amorphous InGaZnO4 of low density (4.75 g/cm³), O atom (bonded to 1 In, 1 Ga and 2 Zn; 3.89 Å from the defect) at interstitial H (charge -1; as H on metal; nearest metals Ga at 1.6 Å, Ga at 3.3 Å, Zn at 3.5 Å, Zn at 3.5 Å and Ga at 3.6 Å) by DFT-r2SCAN (remark: not checked against measurements; a learned potential made the glass; usually not the lowest form at this charge; includes a lasting rearrangement of the glass; without the cell's charged background, about 0.2 eV higher per unit of positive charge; with the core hole its sign may differ) => initial-state O 1s binding-energy shift (relative to its element's mean in the defect-free film) 0.60 eV, initial-state O 1s binding-energy shift (relative to the same atom without the defect) -0.11 eV